Simulation summary

Cl2 on unpassivated, bare Ir(111), coverage 0.98 per nm², reacted: split into 2 × Cl (on Ir), 1 Cl-Cl bond opened by RPBE → shortest bond from adsorbate Cl to surface Ir 2.52 angstrom